Formula  Space group  Case  Method  Remark  Result
bare amorphous InGaZnO4 substrate  -  surface Ga atom (bonded to 4 O, and to Cl of the adsorbate; 2.1 Å below the adsorbate-free surface's top heavy atom) beside intact adsorbed HfCl4, 0.86 nm⁻² coverage  PBEsol ΔSCF on r2SCAN+rVV10 geometries  its lab check passed, but had no case like this; one small patch, and a learned potential made the glass  Ga 2p3/2 CLS relative to the substrate component 0.55 eV
polar orthorhombic HfO2  Pca2_1  V_Hf, spin state with total moment 1 μB for defect charge -1 and 0 μB for defect charge -2  HISS  such values missed their lab check  luminescence band width at 0 K for capture of an electron by the defect with charge -1 0.64 eV; emission FWHM at 0 K for hole capture in charge state -2 0.61 eV
adsorbed Cu cluster of 3 atoms on alpha-cristobalite SiO2 (101) having 4.9 NH2 sites per nm²  -  adsorbed without reacting with the surface  rev-vdW-DF2  the same calculation in r2SCAN+rVV10 missed its lab check; may include a change of the surface itself; the surface is metastable, as it has a lower form; the flat form isn't level  energy of the heaped or upright form less the flat-lying form -0.08 eV
(100) silicon with a 2×1 dimer reconstruction and every dimer atom singly Cl-terminated  -  etch step (*Si)2(*SiCl)Si• + CH2F2(g) → (*Si)2(*SiCl)SiF + CH2F(g) (the dangling bond taking F from CH2F2), simulation box with 1.18 nm² in-plane area  HSE06-D3(BJ)//r2SCAN+rVV10 with a ωB97M-V cluster correction  not checked against measurements  E_ads = E(surface + reactant) − E(surface) − E(reactant) -0.18 eV; reaction energy from separated reactants to separated products -0.54 eV; energy change on forming the adsorbed products from the separated reactants -0.67 eV; desorption energy E_des of the volatile product 0.13 eV
reaction Ru(dmbd)(CO)3(g) + 6 (CH3)2NNH2(g) → Ru(s) + 6 CH3NCH2(g) + 6 HCN(g) + 3 CO(g) + 11 H2(g)  -  dmbd: 2,3-dimethylbutadiene  CCSD(T) with measured sublimation enthalpies  -  ΔH_r at 298 K 9.40 eV